When the bcc W Σ11 (113)[1-10] symmetric tilt grain boundary containing B (1 solute atom per 1.00 nm²) is calculated with r2SCAN (remark: this method missed its lab check), the E_seg,min (from a bulk W interstitial site, negative if bound) is -4.48 eV.